First-principles data

| formula | symmetry | system | theory | remark | result |
|---|---|---|---|---|---|
| vanadium trialuminide | I4/mmm | decohesion between adjacent (101) planes, D022 structure, cut between atomic planes 0.85 Å apart, with Al outermost on both sides | r2SCAN meta-GGA | r2SCAN probably overstates the clean faces' magnetism | decohesion stress at 1.4 Å opening without atomic relaxation 14.9 GPa; decohesion stress at 1.9 Å opening without atomic relaxation 8.20 GPa; decohesion stress at 2.6 Å opening without atomic relaxation 4.13 GPa; decohesion stress at 3.6 Å opening without atomic relaxation 1.47 GPa |
| cadmium(II) selenide | F-43m | decohesion between adjacent (110) planes, cut between atomic planes 2.17 Å apart, with Cd and Se outermost on both sides | r2SCAN meta-GGA | - | decohesion stress at 0.15 Å opening without atomic relaxation 4.51 GPa; decohesion stress at 0.3 Å opening without atomic relaxation 7.02 GPa; decohesion stress at 0.45 Å opening without atomic relaxation 8.17 GPa; decohesion stress at 0.6 Å opening without atomic relaxation 8.39 GPa; decohesion stress at 0.8 Å opening without atomic relaxation 7.84 GPa; decohesion stress at 1.05 Å opening without atomic relaxation 6.52 GPa |
| cerium(IV) oxide | Fm-3m | decohesion between adjacent (110) planes, fluorite-type structure, cut between atomic planes 1.92 Å apart, with Ce and O outermost on both sides | r2SCAN meta-GGA | - | decohesion stress at 0.15 Å opening without atomic relaxation 12.0 GPa; decohesion stress at 0.3 Å opening without atomic relaxation 18.0 GPa; decohesion stress at 0.45 Å opening without atomic relaxation 20.1 GPa; decohesion stress at 0.52 Å opening without atomic relaxation 20.3 GPa; decohesion stress at 0.6 Å opening without atomic relaxation 20.1 GPa; decohesion stress at 0.8 Å opening without atomic relaxation 18.2 GPa |
| lead monotelluride | Fm-3m | decohesion between adjacent (111) planes, cut between atomic planes 1.89 Å apart, with Te outermost on one side and Pb on the other | r2SCAN meta-GGA | - | decohesion stress at 0.15 Å opening without atomic relaxation 3.16 GPa; decohesion stress at 0.3 Å opening without atomic relaxation 5.65 GPa; decohesion stress at 0.45 Å opening without atomic relaxation 7.54 GPa; decohesion stress at 0.6 Å opening without atomic relaxation 8.83 GPa; decohesion stress at 0.8 Å opening without atomic relaxation 9.77 GPa; decohesion stress at 0.97 Å opening without atomic relaxation 9.99 GPa |